Calculated properties

amorphous La$_2$Si$_2$O$_7$ with one added Ni atom, charge state +3, averaged over the lowest-energy site in each cell | DFT-r2SCAN (remark: this method missed its lab check; a learned potential made the glass) | separation of the nickel atom from its closest neighbor: 1.81 angstrom
silicon carbide (F$\bar{4}$3m), Ni on Si's site at the C core of the Lomer edge dislocation, Burgers vector 1/2⟨110⟩, line along ⟨110⟩, glide plane (001), core structure: 5/7 ring, one defect per 12.3 Å of line | DFT-r2SCAN (remark: the crystal between the cell's cores is strongly sheared) | nearest-neighbour distance of Ni in the bulk, charge state -1: 1.98 angstrom | Löwdin partial charge of Ni in the bulk for the -1 charge state: 1.12 e | Hirshfeld-projected atomic moment of nickel in the bulk for defect charge -1: 1.56 Bohr magnetons